Simulation summary

formula & symmetry & system & functional & calculated lowest direct bandgap [eV] \\
\hline
aluminum tin oxide AlSnO3 & P-31m & (11-20) facet, film thickness 5.0 Å & HISS & 4.591 \\
yttrium gold silicide YAuSi & P63mc & (11-20) facet, film thickness 4.3 Å & HISS+SOC & 0.919 \\
CuIn2Se3Cl & Cm & - & HSE06 hybrid DFT & 1.323 \\
ZnSiO3 & R3m & (11-20) surface, 11.0 Å film & HSE06 hybrid DFT & 4.748 \\